DFT results

| crystal | case | theory | remark | result |
|---|---|---|---|---|
| non-crystalline Ga-Zn oxide of metal composition Ga:Zn = 1:5 | Zn atom (bonded to 4 O; 3.89 Å from the defect) at an O vacancy holding two H (charge 0; as two H on metals; the missing O was bonded to 1 Ga and 3 Zn; nearest metals Ga at 1.6 Å, Zn at 2.1 Å, Zn at 2.2 Å, Zn at 3.0 Å and Zn at 3.5 Å) | r2SCAN | such values missed their lab check; a learned potential made the glass; includes a lasting rearrangement of the glass | electric quadrupole interaction constant C_Q(⁶⁷Zn) 23.1 MHz; asymmetry parameter of the nuclear quadrupole interaction 0.32 |
| non-crystalline Ga-Zn oxide of metal composition Ga:Zn = 1:2 | Zn atom (bonded to 4 O at 1.89 to 2.02 Å) (the lower in coupling of 2 such), defect-free, melt-quenched sample 7 | r2SCAN | such values missed their lab check; a learned potential made the glass | electric quadrupole interaction constant C_Q(⁶⁷Zn) -19.3 MHz; asymmetry parameter of the nuclear quadrupole interaction 0.68 |
| non-crystalline In-Zn oxide of metal composition In:Zn = 1:5 | Zn atom (bonded to 4 O at 1.97 to 2.00 Å), defect-free, melt-quenched sample 6 | r2SCAN | such values missed their lab check; a learned potential made the glass | electric quadrupole interaction constant C_Q(⁶⁷Zn) 8.3 MHz; asymmetry parameter of the nuclear quadrupole interaction 0.52 |
| amorphous indium gallium zinc oxide with an atomic ratio of In:Ga:Zn = 1:3:6 | Zn atom (bonded to 4 O at 1.85 to 2.11 Å), defect-free, melt-quenched sample 6 | r2SCAN | such values missed their lab check; a learned potential made the glass; the sign means little, as η is near 1 | electric quadrupole interaction constant C_Q(⁶⁷Zn) -27.3 MHz; asymmetry parameter of the nuclear quadrupole interaction 0.90 |
| non-crystalline In-Zn oxide of metal composition In:Zn = 1:2 | Zn atom (bonded to 4 O; 3.88 Å from the defect) at interstitial H (charge -1; as H on metal; nearest metals In at 1.8 Å, Zn at 1.9 Å, Zn at 2.1 Å, In at 2.9 Å and In at 2.9 Å) | r2SCAN | such values missed their lab check; a learned potential made the glass; usually not the lowest form at this charge | electric quadrupole interaction constant C_Q(⁶⁷Zn) 22.1 MHz; asymmetry parameter of the nuclear quadrupole interaction 0.36 |
| non-crystalline In-Zn oxide of metal composition In:Zn = 2:1 | Zn atom (bonded to 4 O; 3.87 Å from the defect) at an O vacancy holding two H (charge 0; as two H on metals; the missing O was bonded to 4 In; nearest metals In at 2.1 Å, In at 2.3 Å, In at 2.4 Å, In at 2.8 Å and Zn at 3.7 Å) | r2SCAN | such values missed their lab check; a learned potential made the glass | electric quadrupole interaction constant C_Q(⁶⁷Zn) 15.4 MHz; asymmetry parameter of the nuclear quadrupole interaction 0.63 |
| amorphous In-Ga-Zn oxide (In:Ga:Zn = 2:1:3) | Zn atom (bonded to 4 O; 3.80 Å from the defect) at an O vacancy (charge 0; the missing O was bonded to 3 In; nearest metals In at 1.9 Å, In at 2.0 Å, In at 2.6 Å, Ga at 2.7 Å and Ga at 3.2 Å) | r2SCAN | such values missed their lab check; a learned potential made the glass; the sign means little, as η is near 1 | electric quadrupole interaction constant C_Q(⁶⁷Zn) -15.6 MHz; asymmetry parameter of the nuclear quadrupole interaction 0.97 |
| non-crystalline In-Zn oxide of metal composition In:Zn = 1:1 | Zn atom (bonded to 4 O; to 5 O without the defect; 3.40 Å from the defect) at an O vacancy (charge 0; the missing O was bonded to 3 In; nearest metals In at 2.0 Å, In at 2.3 Å, In at 2.6 Å, Zn at 3.2 Å and Zn at 3.3 Å) | r2SCAN | such values missed their lab check; a learned potential made the glass; it may ionize in a larger cell | electric quadrupole interaction constant C_Q(⁶⁷Zn) 42.1 MHz; asymmetry parameter of the nuclear quadrupole interaction 0.53 |
| non-crystalline Ga-Zn oxide of metal composition Ga:Zn = 2:1 | Zn atom (bonded to 4 O; 3.34 Å from the defect) at an O vacancy with two H 3.4 and 5.8 Å away (charge +2; as one H on metal and a hydroxyl; the missing O was bonded to 2 Ga and 1 Zn; the metals nearest to the vacant site are Ga at 1.7 Å, Ga at 2.0 Å, Zn at 2.2 Å, Ga at 3.3 Å and Zn at 3.4 Å) | LAK on r²SCAN geometries | such values missed their lab check; a learned potential made the glass; includes a lasting rearrangement of the glass | electric quadrupole interaction constant C_Q(⁶⁷Zn) -13.8 MHz |
| amorphous In-Ga-Zn oxide (In:Ga:Zn = 5:1:6) | Zn atom (neighbours O at 1.95, 1.98 and 1.99 Å; H at 1.74 Å; nearest metal Zn at 2.75 Å; 1.74 Å from the defect) at an O vacancy holding one H (charge +1; as H on metal; the missing O was bonded to 3 In and 1 Zn; nearest metals Zn at 2.0 Å, In at 2.3 Å, In at 2.4 Å, In at 2.8 Å and In at 2.8 Å) | r2SCAN | such values missed their lab check; a learned potential made the glass | electric quadrupole interaction constant C_Q(⁶⁷Zn) -18.0 MHz; asymmetry parameter of the nuclear quadrupole interaction 0.88 |
| non-crystalline In-Zn oxide of metal composition In:Zn = 1:3 | Zn atom (bonded to 4 O; 2.93 Å from the defect) at an O vacancy holding one H (charge -1; as H on metal; the missing O was bonded to 3 In and 1 Zn; nearest metals In at 1.6 Å, In at 2.0 Å, Zn at 2.3 Å, In at 2.7 Å and In at 3.6 Å) | LAK on r²SCAN geometries | such values missed their lab check; a learned potential made the glass; it may ionize in a larger cell; metals trap two of the electrons, and in HSE06 such forms are almost never as stable as charge +1 | electric quadrupole interaction constant C_Q(⁶⁷Zn) -23.1 MHz |
| amorphous indium gallium zinc oxide with an atomic ratio of In:Ga:Zn = 3:1:1 | Zn atom (bonded to 4 O at 1.89 to 2.10 Å), defect-free, melt-quenched sample 5 | HSE06 on r²SCAN geometries | such values missed their lab check; a learned potential made the glass; the sign means little, as η is near 1 | electric quadrupole interaction constant C_Q(⁶⁷Zn) 31.4 MHz |